In(101) (I4/mmm) grown on La$_2$O$_3$(0001) (P-3m1)
functional: r²SCAN+rVV10
shortest interatomic distance across the interface: 2.36 Å
dipole potential step across the interface: 0.78 eV

Ti(10-10)/single-layer HfSe$_2$
functional: r²SCAN+rVV10
remark: the sheet didn't stay whole
unrelaxed W$_{sep}$: 2.689 J m-2
interlayer distance: 1.665 Å
work function Φ of the contact: 3.947 eV
shift of the vacuum level caused by the 2D overlayer: 0.970 eV

Pm-3m ScRh3(100) on P42/nmc ZrO2(001)
functional: r²SCAN+rVV10
shortest interatomic distance across the interface: 2.01 Å
dipole potential step across the interface: 0.34 eV

CoAl(110) on ZrSi(111) (FeB structure)
functional: r²SCAN+rVV10
interfacial cleavage energy: 3.15 J m-2
W$_{ad}$ (capped at 2γ_metal): 3.15 J m-2
equilibrium contact angle: 80 degrees
interfacial distance: 1.51 Å

film of a-Mg$_{0.6}$Hf$_{0.4}$O$_{0.85}$N$_{0.37}$ on SiGe
functional: r²SCAN with hybrid band edges
remark: a learned potential made the glass; this method failed its lab check
CBM of Mg$_{0.6}$Hf$_{0.4}$O$_{0.85}$N$_{0.37}$ relative to SiGe: 1.57 eV
VBM of SiGe relative to Mg$_{0.6}$Hf$_{0.4}$O$_{0.85}$N$_{0.37}$: 1.868 eV

LaGaO$_3$(100) (Pnma) on top of SrHfO$_3$(001) (Pnma)
functional: r²SCAN+rVV10 with HSE06 band edges
VBM of LaGaO$_3$ relative to SrHfO$_3$: 0.07 eV
CBM of LaGaO$_3$ relative to SrHfO$_3$: -0.17 eV

Pm-3m YbIn(110) on Pm-3m LaZn(110)
functional: r²SCAN+rVV10
work of separation (WoS): 1.99 J m-2
shortest interatomic distance across the interface: 3.18 Å
work function of YbIn minus that of LaZn: 0.44 eV

Ti5Si3 on ZnTe(001)
functional: r²SCAN with HSE06 band edges
remark: this method failed a lab check: a barrier's change between two contacts on one III–V crystal; this method failed a lab check: a barrier's change between two nitrides or other such compounds on Si or Ge
n-type Schottky barrier: 1.32 eV
p-type Schottky barrier: 0.64 eV

amorphous SiO2/largely crystalline HfO2 with an oxide layer of 50% Na and 50% Ti
functional: r²SCAN
remark: a learned potential made the glass
V$_t$ shift: -0.970 V
added thickness: 1.994 Å
(E − E$_{crystalline}$ oxide) per cation: -0.705 eV

V$_2$AlC(0001) (P6$_3$/mmc) grown on NiSb$_2$(010) (Pnnm)
functional: r²SCAN+rVV10
work of separation (WoS): 2.81 J m-2
shortest interatomic distance across the interface: 2.51 Å
work function of V$_2$AlC minus that of NiSb$_2$: 0.15 eV

BiRu on amorphous SiO2
functional: r²SCAN
remark: a learned potential made the glass
metal gate effective work function: 3.908 eV
work function Φ of the detached electrode: 3.961 eV
rigid work of separation: 0.030 J m-2

MoO$_3$(100) (Pnma) on top of GaN(110) (F-43m)
functional: r²SCAN+rVV10 with HSE06 band edges
VBM of MoO$_3$ relative to GaN: -2.32 eV
CBM of MoO$_3$ relative to GaN: -2.12 eV

MgB$_9$N(0001) (R-3m) on top of MgO$_2$H$_2$(0001) (P-3m1)
functional: r²SCAN+rVV10 with HSE06 band edges
VBM of MgB$_9$N relative to MgO$_2$H$_2$: 2.97 eV
CBM of MgB$_9$N relative to MgO$_2$H$_2$: -1.22 eV

GaAs/Zn0.625Mg0.375Se on GaAs(110)
functional: HSE06+SOC
remark: this method failed a lab check: barrier for electrons
CBM of Zn$_{0.625}$Mg$_{0.375}$Se relative to GaAs: 0.155 eV

InP(100) (F-43m) on top of ZnSe(100) (F-43m), fit 2
functional: HSE
remark: this method missed its lab check
CBM of InP relative to ZnSe: -0.85 eV

NiAl(111) (Pm-3m) grown on SrAl$_4$O$_7$(100) (C2/c)
functional: r²SCAN+rVV10
shortest interatomic distance across the interface: 1.78 Å
dipole potential step across the interface: 2.25 eV

ZrRh$_3$(111) (Pm-3m)/Mg$_2$V$_2$O$_7$(001) (P-1) contact
functional: r²SCAN+rVV10 with HSE06 band edges
remark: this method failed a lab check: a barrier's change between two metals on one substrate
n-type Schottky barrier: 0.53 eV
p-type Schottky barrier: 3.69 eV

largely disordered Hf$_3$Au/a-Al$_2$O$_3$, with 2 interfacial O atoms per nm²
functional: r²SCAN
remark: a learned potential made the glass
work function Φ of the detached electrode: 3.862 eV
rigid work of separation: 3.759 J m-2

crystalline V$_3$ZrC$_4$/a-ZrO$_2$
functional: r²SCAN with HSE06 band edges
remark: a learned potential made the glass; doubtful
p-type Schottky barrier: 3.643 eV

TiCr$_2$/ZnO(000-1) interface
functional: r²SCAN
interface energy E$_{int}$: -2.70 J m-2

Ag(001) on ZrO2(001) (tetragonal zirconia structure)
functional: r²SCAN+rVV10
interfacial distance: 2.15 Å

Ir$_2$Si/Si(111) interface, with interfacial P
functional: r²SCAN with HSE06 band edges
remark: this method failed its lab check
n-type Schottky barrier: 0.71 eV
p-type Schottky barrier: 0.41 eV

Mg0.1875Zn0.8125O/ZnO on GaN(0001)
functional: HSE06+SOC
CBM of ZnO relative to Mg$_{0.1875}$Zn$_{0.8125}$O: -0.246 eV
calculated band gap of Mg$_{0.1875}$Zn$_{0.8125}$O: 2.844 eV
calculated band gap of ZnO: 2.459 eV

F-43m AlSb(110) on P-4m2 CdZnTe2(100) [zincblende (110)], fit 3
functional: HSE
remark: this method missed its lab check
VBM of AlSb relative to CdZnTe$_2$: 0.33 eV
CBM of AlSb relative to CdZnTe$_2$: 0.35 eV